{"formula": "Te38As28Se24Sb10 glass", "xc": "r²SCAN+rVV10", "remark": "a learned potential made the glass", "cv (harmonic, 500 K) [J/g·K]": 0.245, "cv (harmonic, 600 K) [J/g·K]": 0.246}
{"formula": "Hf0.89Al0.11O1.8N0.09 glass", "xc": "r²SCAN+rVV10", "remark": "a learned potential made the glass", "cv (harmonic, 100 K) [J/g·K]": 0.116, "cv (harmonic, 150 K) [J/g·K]": 0.173, "cv (harmonic, 200 K) [J/g·K]": 0.219, "cv (harmonic, 250 K) [J/g·K]": 0.255, "cv (harmonic, 300 K) [J/g·K]": 0.280, "cv (harmonic, 400 K) [J/g·K]": 0.314}
{"formula": "Ta2O5-Al2O3-Y2O3 glass (molar ratio 71:17:12)", "xc": "r²SCAN+rVV10", "remark": "a learned potential made the glass", "cv (harmonic, 100 K) [J/g·K]": 0.139, "cv (harmonic, 150 K) [J/g·K]": 0.205, "cv (harmonic, 200 K) [J/g·K]": 0.257, "cv (harmonic, 250 K) [J/g·K]": 0.296, "cv (harmonic, 300 K) [J/g·K]": 0.327, "cv (harmonic, 400 K) [J/g·K]": 0.367}
{"formula": "Si44Te37Ge19 glass", "xc": "r²SCAN+rVV10", "remark": "a learned potential made the glass", "cv (harmonic, 500 K) [J/g·K]": 0.326, "cv (harmonic, 600 K) [J/g·K]": 0.330}